DFT results

r²SCAN run on Sr2Ga5Al3 in P-4m2, #115 finished: electron occupation of the 4s subshell per gallium atom = 1.1, barycentre of the filled part of the Ga 4s band referenced to the Fermi energy = -6.60 eV, electron occupation of the 4p subshell per gallium atom = 2.3, barycentre of the filled part of the Ga 4p band referenced to the Fermi energy = -3.35 eV, electron occupation of the 3p subshell per aluminum atom = 2.3, barycentre of the filled part of the Al 3p band referenced to the Fermi energy = -3.21 eV
r²SCAN run on TaFeIrAl in F-43m, #216 finished: electron occupation of the 5d subshell per tantalum atom = 3.9, barycentre of the filled part of the Ta 5d band referenced to the Fermi energy = -3.55 eV, electron occupation of the 3d subshell per iron atom = 6.9, barycentre of the filled part of the Fe 3d band referenced to the Fermi energy = -1.90 eV, electron occupation of the 5d subshell per iridium atom = 8.0, barycentre of the filled part of the Ir 5d band referenced to the Fermi energy = -4.05 eV
r2SCAN+rVV10 run on C7H6AgN5 in P2_1/c, #14 finished: electron occupation of the 4d subshell per silver atom = 9.8, band center ε_4d − E_VBM of occupied Ag states = -2.67 eV, electron occupation of the 2p subshell per carbon atom = 2.8, band center ε_2p − E_VBM of occupied C states = -5.30 eV, electron occupation of the 2p subshell per nitrogen atom = 3.5, band center ε_2p − E_VBM of occupied N states = -5.22 eV
r²SCAN run on LuPa2O6 in Immm, #71 finished: electron occupation of the 5f subshell per protactinium atom = 1.6, barycentre of the filled part of the Pa 5f band referenced to the Fermi energy = -3.97 eV, electron occupation of the 2p subshell per oxygen atom = 4.7, barycentre of the filled part of the O 2p band referenced to the Fermi energy = -5.72 eV
r²SCAN run on Sc3Rh2Al9 in Immm, #71 finished: electron occupation of the 3d subshell per scandium atom = 1.9, barycentre of the filled part of the Sc 3d band referenced to the Fermi energy = -1.90 eV, electron occupation of the 4d subshell per rhodium atom = 8.5, barycentre of the filled part of the Rh 4d band referenced to the Fermi energy = -3.08 eV, electron occupation of the 3p subshell per aluminum atom = 2.3, barycentre of the filled part of the Al 3p band referenced to the Fermi energy = -3.46 eV
r²SCAN run on WFe2Pt9 in P4/mmm, #123 finished: electron occupation of the 5d subshell per tungsten atom = 4.8, barycentre of the filled part of the W 5d band referenced to the Fermi energy = -4.19 eV, electron occupation of the 3d subshell per iron atom = 6.4, barycentre of the filled part of the Fe 3d band referenced to the Fermi energy = -4.18 eV, electron occupation of the 5d subshell per platinum atom = 9.0, barycentre of the filled part of the Pt 5d band referenced to the Fermi energy = -3.94 eV
r2SCAN+rVV10 run on Ho5Bi3 in Pnma, #62 finished: electron occupation of the 5d subshell per holmium atom = 2.2, barycentre of the filled part of the Ho 5d band referenced to the Fermi energy = -1.92 eV, electron occupation of the 6s subshell per bismuth atom = 1.6, barycentre of the filled part of the Bi 6s band referenced to the Fermi energy = -11.52 eV, electron occupation of the 6p subshell per bismuth atom = 3.7, barycentre of the filled part of the Bi 6p band referenced to the Fermi energy = -3.14 eV
r²SCAN run on CaNi4In6 in I-42m, #121 finished: electron occupation of the 3d subshell per nickel atom = 8.9, barycentre of the filled part of the Ni 3d band referenced to the Fermi energy = -1.66 eV, electron occupation of the 5s subshell per indium atom = 1.3, barycentre of the filled part of the In 5s band referenced to the Fermi energy = -5.36 eV, electron occupation of the 5p subshell per indium atom = 2.2, barycentre of the filled part of the In 5p band referenced to the Fermi energy = -2.91 eV
r²SCAN run on SrZnSi in P6_3/mmc, #194 finished: electron occupation of the 3d subshell per zinc atom = 10, barycentre of the filled part of the Zn 3d band referenced to the Fermi energy = -7.47 eV, electron occupation of the 3p subshell per silicon atom = 4.2, barycentre of the filled part of the Si 3p band referenced to the Fermi energy = -1.97 eV
r²SCAN run on Zr2VB6 in P6/mmm finished: electron occupation of the 4d subshell per zirconium atom = 3.0, barycentre of the filled part of the Zr 4d band referenced to the Fermi energy = -4.01 eV, electron occupation of the 3d subshell per vanadium atom = 3.8, barycentre of the filled part of the V 3d band referenced to the Fermi energy = -2.52 eV, electron occupation of the 2p subshell per boron atom = 2.5, barycentre of the filled part of the B 2p band referenced to the Fermi energy = -5.09 eV
r²SCAN run on NiCuSn in P4_2/mmc, #131 finished: electron occupation of the 3d subshell per nickel atom = 9.0, barycentre of the filled part of the Ni 3d band referenced to the Fermi energy = -2.21 eV, electron occupation of the 3d subshell per copper atom = 9.8, barycentre of the filled part of the Cu 3d band referenced to the Fermi energy = -3.02 eV, electron occupation of the 5s subshell per tin atom = 1.5, barycentre of the filled part of the Sn 5s band referenced to the Fermi energy = -8.09 eV
r2SCAN+rVV10 run on CsBaNbO4 in P21/m finished: electron occupation of the 5p subshell per cesium atom = 5.9, band center ε_5p − E_VBM of occupied Cs states = -6.26 eV, electron occupation of the 5p subshell per barium atom = 6.0, band center ε_5p − E_VBM of occupied Ba states = -9.99 eV, electron occupation of the 4d subshell per niobium atom = 2.8, band center ε_4d − E_VBM of occupied Nb states = -2.17 eV